## a-SiO2 with a surface OH coverage of 4.1 per nm², reaction O-[C5H13O2Si]* + Hf(MeCp)2Me(OMe) → O-Hf(MeCp)2(OMe)* + [C5H13O2Si]Me (Hf(MeCp)2Me(OMe) = methoxo(methyl)bis(methylcyclopentadienyl)hafnium) at a full inhibitor layer of trimethoxy(propyl)silane (bound by Si(nPr)(OMe)3 + H* → SiC5H13O2* + CH4O; 2.8 per nm²), 1.45 nm² cell, gas at 10 Pa
transition-state theory on ωB97M-V//r2SCAN+rVV10 results
remark: not checked against measurements; from a constrained structure, not a true saddle; one patch of a glass that a learned potential made; the final products' energy is unknown; the slab has a lower form; with estimated vibrations
log₁₀ of the net reaction rate per surface site (s⁻¹) at 150 °C, side reactions ignored: -39.0
log₁₀ of the net reaction rate per surface site (s⁻¹) at 250 °C, side reactions ignored: -32.2
log₁₀ of the net reaction rate per surface site (s⁻¹) at 350 °C, side reactions ignored: -27.7